DFT results

Within HSE06, In2YNaI6 (space group R3) is found to have a calculated smallest direct gap of 3.567 eV.